{"formula": "In4Al2P3Sb3", "sg": "Cm", "xc": "PBEsol", "remark": "doubtful: the gap is so narrow that the bands may be crossed or inverted", "calculated band gap [eV]": 0.13}
{"formula": "Ge3N4", "sg": "P31c", "xc": "HSE06@PBE", "calculated band gap [eV]": 3.68}